| Formula | Space group | System | Method | Result |
|---|---|---|---|---|
| (001) tetragonal AuCa4Pt3 surface | P4/mmm | outermost layer a half-occupied layer of PtAu, subsurface 2 Ca | r2SCAN | surface energy γ 1.1 J/m^2 |
| α-beryllium iodide | Ibam | H(i) defect | r2SCAN+rVV10 with HSE06 band edges | (+1/-1) transition level above the valence band 1.62 eV; (+1/-1) transition level below the conduction band 3.16 eV |